Formula	Space group	System	Theory	Remark	Result
HF2⁻-mediated In–N bond scission in the InN model cluster In(OH)F(H2O)-NHIn(OH)2(H2O) in water	-	3 further explicit waters, etchant at 1 mol/L, a path on which the metal first binds the new group	ωB97M-V/SMD//B3LYP-D4	this method missed its lab check; includes the metal's uptake of water; the metal may hold too few waters; forms with a further bridge, which can be much lower, were left out	Gibbs energy of the product complex relative to the separated reactants (25 °C) -50.5 kJ/mol
splitting of the silicon–fluorine bond of Si(SiH3)3–F (a cluster mimicking silicon etched with a halogen) by OH⁻ in water	-	6 further explicit waters, etchant at 1 mol/L, associative path	ωB97M-V/SMD//B3LYP-D4	this method missed its lab check; in ωB97M-V/SMD it lies below a neighboring minimum, so is no barrier from that side	Gibbs energy of the first transition state relative to the separated reactants (Si-O forms and H transfer, 25 °C) 7.6 kJ/mol
gaseous Ta(O)H⁺	-	doublet, cation of: hydridooxotantalum	ωB97X-D3(BJ)	a ground state's spin is unsure	Ta-O distance 1.658 Å; Ta-H distance 1.738 Å; H-Ta-O angle 98 degrees
low-k organosilicate glass (SiCOH) with a 1:1 CH3:Si ratio (Si22C22O33H66 supercell)	-	one triplet O2 molecule, at one cell's bottleneck, centred 2.02 Å from the nearest atom of the undisturbed glass, closest contact O to H 2.43 Å	transition-state theory on r²SCAN+rVV10	not checked against measurements; the glass is a bond-switching model; the search can miss sites where the gas takes an electron or reacts; a lower path may be missing; uncertain by an order of magnitude or more; a real film may be far more permeable	log10 of the permeability in mol/(m s Pa) (that cell's, dilute gas, 25 °C) -16.6; log10 of the permeability in mol/(m s Pa) (that cell's, dilute gas, 200 °C) -15.9; log10 of the permeability in mol/(m s Pa) (that cell's, dilute gas, 400 °C) -15.4
Al	Fm-3m, #225	freestanding 0.75-nm-diameter nanowire oriented along the [111] direction, 19 atoms per repeat	RPBE on rescaled r²SCAN geometries	not checked against measurements	excess energy over the bulk crystal (0 K) 0.540 eV/atom; excess energy per nominal surface area (0 K) 0.98 J/m²
gaseous SnMe3(OSiMe3)	-	name: trimethyl(trimethylsiloxo)tin	ωB97X-D3(BJ)	-	zero-point energy 6.115 eV
amorphous indium-gallium oxide (2:1 In:Ga)	-	In atom (neighbours O at 2.06, 2.10, 2.12 and 2.15 Å; H at 1.88 Å; nearest metal Ga at 3.18 Å; 1.88 Å from the defect) at interstitial H (charge -1; as H on metal; nearest metals In at 1.9 Å, In at 1.9 Å, In at 2.8 Å, In at 3.0 Å and In at 3.3 Å)	r2SCAN	such values missed their lab check, which had only other elements; a learned potential made the glass; usually not the lowest form at this charge; includes a lasting rearrangement of the glass	quadrupole coupling C_Q of ¹¹⁵In 191 MHz; field-gradient asymmetry η 0.61
adsorbate-free Ru(0001)	-	surface Ru atom (bonded to H and 9 Ru; level with the adsorbate-free surface's top heavy atom; one of 4 alike) beside reacted SiH3(NMe2) (split into C2H6NSi (on Ru) and 3 × H (on Ru)), coverage 0.99 per nm²	r²SCAN on r²SCAN+rVV10 geometries	other products may be lower	Bader charge of Ru (ground state) 0.01 e; Bader charge of Ru (with the core hole, counting its charge) -0.27 e